Sr5Pd2Zn5 (space group C2/m)
functional: r2SCAN
Drude plasma energy ħΩ_p: 3.47 eV
root-mean-square Fermi velocity: 4.82 ×10⁵ m/s
ρ0 × λ: 21.8 ×10⁻¹⁶ Ω m²
plasma frequency along the direction where it is lowest: 3.08 eV
maximum Drude plasma frequency: 3.77 eV
ρ × λ (best axis): 18.0 ×10⁻¹⁶ Ω m²

intermetallic Pd₄Cu₃Zn (space group I4/mmm)
functional: r2SCAN
minimum Pd–Cu interatomic distance: 2.58 angstrom
minimum Pd–Zn interatomic distance: 2.59 angstrom

potassium lithium hafnium chloride KLiHfCl₆ (space group P-31c)
functional: r²SCAN+rVV10 shifted to the HSE06 gap
direct absorption onset at α = 1 μm⁻¹: 5.79 eV
calculated optical absorption onset relative to Eg: 0.01 eV
direct absorption onset at α = 10 μm⁻¹: 5.82 eV
absorption coefficient at 589 nm from direct transitions: 0.00 per μm
theoretical maximum power conversion efficiency of a 0.5 μm thick solar cell from direct absorption: 0.0 %

F₅HfNaORb₂ (space group I4mm)
functional: HSE06
calculated minimum vertical gap between the valence and conduction bands: 6.62 eV
calculated band-gap energy (incl. SOC): 6.59 eV
calculated SOC-corrected minimum direct gap: 6.59 eV